Calculated properties

oxygen vacancy in amorphous InGaZnO<sub>4</sub> (cooling rate 3 K/ps), 168-atom sample no. 6, Fermi level at the conduction band minimum, against ½O2 by HSE06 hybrid DFT (remark: a learned potential made the glass; not checked against measurements) → min. E<sub>f</sub> over sites (charge state +2) 2.14 eV, min. E<sub>f</sub> over sites (charge state 0) 2.71 eV